Simulation summary

formula	symmetry	system	method	result
c-BN	-	Si_B–V_B, charge -1, spin 1/2, about Cs symmetry, nucleus: B with 4 N at 1.52 to 1.59 Å, 1.52 Å from the atom with the most spin	r2SCAN on HSE06 geometries	¹¹B quadrupolar coupling constant CQ 0.52 MHz; Voronoi spin population of the atom -0.010 electrons
sinoite (Si₂N₂O)	-	B_Si–N_O, charge -1, spin 1/2, about C1 symmetry, nucleus: B with 4 N at 1.51 to 1.60 Å, part of the defect, 1.51 Å from the atom with the most spin	r2SCAN on HSE06 geometries	¹¹B quadrupolar coupling constant CQ -0.62 MHz; Voronoi spin population of the atom -0.014 electrons
HfSiO4	I41/amd	B on Si's site next to a vacancy of O, charge 0, spin 1/2, about Cs symmetry, nucleus: B with 3 O at 1.39 Å, part of the defect, 4.13 Å from the atom with the most spin	HSE	¹¹B quadrupolar coupling constant CQ 3.37 MHz; η_EFG 0.13; Voronoi spin population of the atom 0.073 electrons; integrated p spin density inside the atomic PAW sphere 0.003 electrons